DFT results

Within r2SCAN, MoPt6In (space group P4/mmm) is found to have a CIE 1976 lightness of 84, a color coordinate a* of -2, a color parameter b* of 0.00 and a colour coordinate C* (CIELAB) of 2.